Calculated properties

compound	case	functional	remark	a-axis lattice constant [Å]
rocksalt-structured ZnO with substitutional Mn at a cation fraction of 8.33%	stress-free, one quasi-random Zn44Mn4O48 cell	DFT-r2SCAN	not checked against measurements	4.281